{"formula": "the gas-phase reaction TaH3Cp2 → TaH2Cp2 + H", "xc": "ωB97M-V//PBE0-D3(BJ)", "remark": "not checked against measurements", "ΔH_rxn at 298 K [kJ mol⁻¹]": 262.0}